Simulation summary

Task: estimate the HSE06 on r²SCAN geometries result for an O atom (bonded to 1 In, 1 Ga and 1 Zn; 1.74 Å from the defect) at interstitial H (charge +1; as a hydroxyl; nearest metals Ga at 2.4 Å, Zn at 2.5 Å, In at 2.7 Å, Ga at 2.8 Å and In at 3.1 Å) in amorphous InGaZnO4 (a-InGaZnO4) (remark: such values missed their lab check; a learned potential made the glass).
Answer: electric quadrupole coupling constant C_Q of the O-17 nucleus 4.51 MHz